{"formula": "KBaHgBi", "sg": "F-43m", "xc": "DFT-PBEsol", "directionally averaged hole effective mass (harmonic mean) [m0]": 0.395}
{"formula": "tetragonal CrCo₃", "sg": "P4/mmm", "case": "neutral Cr vacancy, in the cobalt-rich limit, using a cell of 32 atoms", "xc": "DFT-PBEsol", "remark": "doubtful", "E_form [eV]": 2.47}